rev-vdW-DF2 run on MoO(NH3) adsorbed on the Mo/N-terminated (001) surface of β-Mo2N finished: d_min(Mo_ads-Mo_surf) = 2.32 angstrom, smallest bond length between O of the adsorbate and Mo of the surface = 1.99 angstrom, internal Mo-N bond length of the adsorbate = 2.24 angstrom, maximum N–H bond distance in the adsorbate = 1.03 angstrom, internal Mo-O bond length of the adsorbate = 1.86 angstrom
rev-vdW-DF2 run on MoCl2 adsorbed on Mo(110) precovered with 7.1 N per nm², 1.12 nm² cell (remark: the layer rearranges into a higher form than its reference, and a lower one may exist) finished: d_min(Mo_ads-Mo_surf) = 2.56 angstrom, smallest bond length between Cl of the adsorbate and Mo of the surface = 2.57 angstrom, maximum Mo–Cl bond distance in the adsorbate = 2.63 angstrom